Computed values

At the PBEsol level, BiIn2SSe3 in C2/m, monoclinic (remark: doubtful: the cell and its end members may not have kept one structure) shows an excess enthalpy over a mechanical mixture of Imma In2BiS4 and Imma In2BiSe4 of 4.529 meV atom⁻¹.
At the HSE06 level, In2BiSe2S2 in Imma (remark: doubtful: it includes the strain energy of another functional's geometry) shows an excess enthalpy over a mechanical mixture of Imma In2BiS4 and Imma In2BiSe4 of 9.599 meV atom⁻¹.